LAK on r2SCAN geometries run on low-density amorphous structure of InGaZnO4 at 4.75 grams per cubic centimetre, In atom (neighbours O at 2.05, 2.09, 2.10 and 2.11 Å; nearest metal Ga at 2.96 Å; 2.01 Å from the defect) at an O vacancy (charge +1; the missing O was bonded to 3 In; nearest metals In at 1.8 Å, In at 2.0 Å, In at 2.2 Å, Zn at 3.2 Å and Zn at 3.4 Å) (remark: a learned potential made the glass; this form is never the stable one in HSE06) finished: local s spin magnetization inside the PAW sphere = 0.015 electrons, α minus β p-electron population in the atom's PAW sphere = 0.024 electrons, local d spin magnetization in the PAW sphere = 0.011 electrons
r2SCAN run on In-Ga-Zn oxide (amorphous, 5:1:6 metal atomic ratio), In atom (neighbours O at 2.03, 2.04, 2.14, 2.26 and 2.33 Å; nearest metal Zn at 2.93 Å; 2.46 Å from the defect) at an O vacancy holding one H (charge 0; as H on metal; the missing O was bonded to 3 In and 1 Zn; nearest metals Zn at 1.9 Å, In at 2.5 Å, Zn at 2.6 Å, In at 2.6 Å and In at 2.8 Å) (remark: a learned potential made the glass; the structure isn't a minimum in HSE06; it may ionize in a larger cell; this form is never the stable one in HSE06) finished: local s spin magnetization inside the PAW sphere = 0.007 electrons, α minus β p-electron population in the atom's PAW sphere = 0.003 electrons, local d spin magnetization in the PAW sphere = 0.000 electrons
r2SCAN run on In-Ga-Zn oxide (amorphous, 1:3:6 metal atomic ratio), Ga atom (neighbours O at 1.92, 1.92, 1.94, 1.95 and 1.97 Å; nearest metal Ga at 2.84 Å; 4.21 Å from the defect) at an O vacancy (charge +1; the missing O was bonded to 1 Ga and 3 Zn; nearest metals Ga at 1.6 Å, Zn at 2.0 Å, Zn at 2.0 Å, Zn at 2.6 Å and Zn at 3.5 Å) (remark: a learned potential made the glass; this form is never the stable one in HSE06) finished: local s spin magnetization inside the PAW sphere = 0.002 electrons, α minus β p-electron population in the atom's PAW sphere = 0.002 electrons, local d spin magnetization in the PAW sphere = 0.002 electrons
HSE06 on r2SCAN geometries run on In-Ga-Zn oxide (amorphous, 1:3:2 metal atomic ratio), Zn atom (neighbours O at 1.92, 1.93, 1.96 and 2.08 Å; nearest metal Zn at 2.78 Å; 3.02 Å from the defect) at interstitial H (charge 0; as H on metal; nearest metals In at 2.2 Å, Ga at 2.7 Å, Ga at 2.9 Å, Zn at 3.0 Å and Zn at 3.0 Å) (remark: a learned potential made the glass; this form is never the stable one in HSE06) finished: local s spin magnetization inside the PAW sphere = -0.001 electrons, α minus β p-electron population in the atom's PAW sphere = -0.001 electrons, local d spin magnetization in the PAW sphere = 0.000 electrons
HSE06 on r2SCAN geometries run on amorphous In-Ga oxide (In:Ga = 1:1), O atom (neighbours Ga at 1.85 Å (which has 5 O), In at 2.09 Å (5 O), In at 2.18 Å (6 O); 3.73 Å from the defect) at an O vacancy (charge +1; the missing O was bonded to 3 In; nearest metals In at 2.0 Å, In at 2.1 Å, In at 2.5 Å, Ga at 3.4 Å and In at 3.4 Å) (remark: a learned potential made the glass; this form is never the stable one in HSE06) finished: local s spin magnetization inside the PAW sphere = 0.004 electrons, α minus β p-electron population in the atom's PAW sphere = 0.042 electrons
HSE06 on r2SCAN geometries run on indium gallium oxide (amorphous, 1 In per 5 Ga), Ga atom (neighbours O at 1.78, 1.81 and 1.84 Å; nearest metal Ga at 2.82 Å; 1.47 Å from the defect) at an O vacancy (charge +1; the missing O was bonded to 1 In and 2 Ga; nearest metals Ga at 1.5 Å, Ga at 2.0 Å, In at 2.5 Å, Ga at 3.3 Å and Ga at 3.6 Å) (remark: a learned potential made the glass; this form is never the stable one in HSE06) finished: local s spin magnetization inside the PAW sphere = 0.031 electrons, α minus β p-electron population in the atom's PAW sphere = 0.070 electrons, local d spin magnetization in the PAW sphere = 0.018 electrons
HSE06 on r2SCAN geometries run on In-Ga-Zn oxide (amorphous, 1:2:1 metal atomic ratio), Ga atom (neighbours O at 1.82, 1.88 and 1.92 Å; nearest metal Zn at 3.17 Å; 1.9 Å from the defect) with the most spin in its sphere at an O vacancy (charge +1; the missing O was bonded to 1 In, 1 Ga and 1 Zn; nearest metals Ga at 1.9 Å, Zn at 2.3 Å, In at 2.5 Å, Ga at 3.2 Å and Zn at 3.2 Å) (remark: a learned potential made the glass; this form is never the stable one in HSE06) finished: local s spin magnetization inside the PAW sphere = 0.108 electrons, α minus β p-electron population in the atom's PAW sphere = 0.086 electrons, local d spin magnetization in the PAW sphere = 0.010 electrons
LAK on r2SCAN geometries run on gallium zinc oxide (amorphous, 1 Ga per 2 Zn), Zn atom (neighbours O at 1.90, 1.92 and 2.11 Å; nearest metal Zn at 2.74 Å; 1.64 Å from the defect) with the most spin in its sphere at an O vacancy (charge +1; the missing O was bonded to 1 Ga and 3 Zn; nearest metals Zn at 1.6 Å, Zn at 1.9 Å, Zn at 2.2 Å, Ga at 3.2 Å and Zn at 3.2 Å) (remark: a learned potential made the glass; this form is never the stable one in HSE06) finished: local s spin magnetization inside the PAW sphere = 0.055 electrons, α minus β p-electron population in the atom's PAW sphere = 0.054 electrons, local d spin magnetization in the PAW sphere = 0.006 electrons
HSE06 on r2SCAN geometries run on amorphous Ga2O3, O atom (neighbours Ga at 1.85 Å (which has 4 O), Ga at 1.88 Å (4 O), Ga at 2.08 Å (5 O); 2.62 Å from the defect) at an O vacancy holding one H (charge 0; as H on metal; the missing O was bonded to 3 Ga; nearest metals Ga at 1.7 Å, Ga at 1.8 Å, Ga at 2.1 Å, Ga at 3.4 Å and Ga at 3.4 Å) (remark: a learned potential made the glass; this form is never the stable one in HSE06) finished: local s spin magnetization inside the PAW sphere = 0.003 electrons, α minus β p-electron population in the atom's PAW sphere = 0.027 electrons
LAK on r2SCAN geometries run on In-Ga-Zn oxide (amorphous, 1:4:1 metal atomic ratio), In atom (neighbours O at 2.07, 2.08, 2.12, 2.20 and 2.31 Å; nearest metal Zn at 2.89 Å; 4.87 Å from the defect) at an O vacancy (charge +1; the missing O was bonded to 1 In and 2 Ga; nearest metals Ga at 1.7 Å, In at 2.2 Å, Ga at 2.7 Å, In at 3.4 Å and Ga at 3.4 Å) (remark: a learned potential made the glass; this form is never the stable one in HSE06) finished: local s spin magnetization inside the PAW sphere = 0.002 electrons, α minus β p-electron population in the atom's PAW sphere = 0.000 electrons, local d spin magnetization in the PAW sphere = 0.000 electrons
HSE06 on r2SCAN geometries run on amorphous Ga-Zn oxide (Ga:Zn = 5:1), Ga atom (neighbours O at 1.84, 1.86, 1.86 and 1.87 Å; nearest metal Zn at 2.82 Å; 5.17 Å from the defect) at an O vacancy holding one H (charge 0; as H on metal; the missing O was bonded to 3 Ga; nearest metals Ga at 1.7 Å, Ga at 2.2 Å, Ga at 2.4 Å, Ga at 3.1 Å and Zn at 3.5 Å) (remark: a learned potential made the glass; this form is never the stable one in HSE06) finished: local s spin magnetization inside the PAW sphere = 0.005 electrons, α minus β p-electron population in the atom's PAW sphere = 0.004 electrons, local d spin magnetization in the PAW sphere = 0.001 electrons